crystal & case & method & remark & ⁷¹Ga quadrupolar coupling constant C_Q [MHz] \\
\hline
amorphous gallium zinc oxide with an atomic Ga:Zn ratio of 5:1 & Ga atom (bonded to 4 O; to 5 O without the defect; 2.43 Å from the defect) at an O vacancy (charge +2; the missing O was bonded to 3 Ga; nearest metals Ga at 1.7 Å, Ga at 2.4 Å, Ga at 2.7 Å, Ga at 2.9 Å and Ga at 3.2 Å) & LAK on r2SCAN geometries & such values missed their lab check; a learned potential made the glass & 21.5 \\